Computed values

We ran HSE06 (relaxed in HSE06) + transition-state theory with r2SCAN prefactors on interstitial hydrogen in amorphous indium gallium zinc oxide (In:Ga:Zn = 1:2:1) (mean over samples) (remark: a learned potential made the glass; the activation energy is too high, to judge by measurements) and found that its common logarithm of the defect's diffusion coefficient in cm² s⁻¹, charge state +1, 100 °C is -19.0, its common logarithm of the defect's diffusion coefficient in cm² s⁻¹, charge state +1, 200 °C is -15.3, its common logarithm of the defect's diffusion coefficient in cm² s⁻¹, charge state +1, 300 °C is -12.9 and its common logarithm of the defect's diffusion coefficient in cm² s⁻¹, charge state +1, 400 °C is -11.1. We ran r2SCAN + transition-state theory on low-density a-InGaZnO4 containing one V_O, ρ = 5.53 g cm⁻³ (168-atom sample no. 6) (remark: a learned potential made the glass; not checked against measurements) and found that its log₁₀ D_eff (cm² s⁻¹) at 100 °C, accounting for trapping in charge state 0, with the Fermi level at the conduction-band minimum is -17.6, its log₁₀ D_eff (cm² s⁻¹) at 200 °C, accounting for trapping in charge state 0, with the Fermi level at the conduction-band minimum is -14.2, its log₁₀ D_eff (cm² s⁻¹) at 300 °C, accounting for trapping in charge state 0, with the Fermi level at the conduction-band minimum is -12.0 and its log₁₀ D_eff (cm² s⁻¹) at 400 °C, accounting for trapping in charge state 0, with the Fermi level at the conduction-band minimum is -10.5. We ran HSE06 (relaxed in HSE06) + transition-state theory with r2SCAN prefactors on interstitial hydrogen in amorphous indium gallium zinc oxide (In:Ga:Zn = 1:3:2) (mean over samples) (remark: a learned potential made the glass; the activation energy is too high, to judge by measurements) and found that its log₁₀ D_eff (cm² s⁻¹) at 100 °C, accounting for trapping in charge state -1, with the Fermi level at the conduction-band minimum is -19.1, its log₁₀ D_eff (cm² s⁻¹) at 200 °C, accounting for trapping in charge state -1, with the Fermi level at the conduction-band minimum is -15.3, its log₁₀ D_eff (cm² s⁻¹) at 300 °C, accounting for trapping in charge state -1, with the Fermi level at the conduction-band minimum is -12.8 and its log₁₀ D_eff (cm² s⁻¹) at 400 °C, accounting for trapping in charge state -1, with the Fermi level at the conduction-band minimum is -11.1. When oxygen vacancy (V_O) in amorphous indium gallium oxide with In:Ga = 1:5 (180-atom sample no. 8) is calculated with HSE06 + transition-state theory with r2SCAN prefactors (remark: a learned potential made the glass; not checked against measurements), the log₁₀ D_eff (cm² s⁻¹) at 100 °C, accounting for trapping in charge state 0, with the Fermi level at the conduction-band minimum is -21.5, the log₁₀ D_eff (cm² s⁻¹) at 200 °C, accounting for trapping in charge state 0, with the Fermi level at the conduction-band minimum is -17.2, the log₁₀ D_eff (cm² s⁻¹) at 300 °C, accounting for trapping in charge state 0, with the Fermi level at the conduction-band minimum is -14.4 and the log₁₀ D_eff (cm² s⁻¹) at 400 °C, accounting for trapping in charge state 0, with the Fermi level at the conduction-band minimum is -12.5. We ran HSE06 + transition-state theory with r2SCAN prefactors on oxygen vacancy (V_O) in amorphous indium gallium zinc oxide with In:Ga:Zn = 3:1:2 (mean over samples) (remark: a learned potential made the glass; not checked against measurements) and found that its common logarithm of the defect's diffusion coefficient in cm² s⁻¹, charge state +2, 100 °C is -20.6, its common logarithm of the defect's diffusion coefficient in cm² s⁻¹, charge state +2, 200 °C is -16.5, its common logarithm of the defect's diffusion coefficient in cm² s⁻¹, charge state +2, 300 °C is -13.9 and its common logarithm of the defect's diffusion coefficient in cm² s⁻¹, charge state +2, 400 °C is -12.0. When interstitial H in amorphous In-Ga-Zn oxide (In:Ga:Zn = 1:1:2) (162-atom sample no. 3) is calculated with HISS + transition-state theory with r2SCAN prefactors (remark: a learned potential made the glass; the activation energy is too high, to judge by measurements; the highest saddle's energy is only estimated), the common logarithm of the defect's diffusion coefficient in cm² s⁻¹, charge state +1, 100 °C is -16.7, the common logarithm of the defect's diffusion coefficient in cm² s⁻¹, charge state +1, 200 °C is -13.5, the common logarithm of the defect's diffusion coefficient in cm² s⁻¹, charge state +1, 300 °C is -11.4 and the common logarithm of the defect's diffusion coefficient in cm² s⁻¹, charge state +1, 400 °C is -10.0. We ran DD-PBE0 + transition-state theory with r2SCAN prefactors on interstitial hydrogen in amorphous indium gallium zinc oxide (In:Ga:Zn = 2:3:1) (mean over samples) (remark: a learned potential made the glass; the activation energy is too high, to judge by measurements) and found that its common logarithm of the defect's diffusion coefficient in cm² s⁻¹, charge state +1, 100 °C is -19.7, its common logarithm of the defect's diffusion coefficient in cm² s⁻¹, charge state +1, 200 °C is -15.9, its common logarithm of the defect's diffusion coefficient in cm² s⁻¹, charge state +1, 300 °C is -13.4 and its common logarithm of the defect's diffusion coefficient in cm² s⁻¹, charge state +1, 400 °C is -11.6. When oxygen vacancy (V_O) in amorphous gallium zinc oxide with Ga:Zn = 2:1 (168-atom sample no. 6) is calculated with r2SCAN + transition-state theory (remark: a learned potential made the glass; not checked against measurements), the common logarithm of the defect's diffusion coefficient in cm² s⁻¹, charge state +2, 100 °C is -15.9, the common logarithm of the defect's diffusion coefficient in cm² s⁻¹, charge state +2, 200 °C is -12.9, the common logarithm of the defect's diffusion coefficient in cm² s⁻¹, charge state +2, 300 °C is -11.0 and the common logarithm of the defect's diffusion coefficient in cm² s⁻¹, charge state +2, 400 °C is -9.7.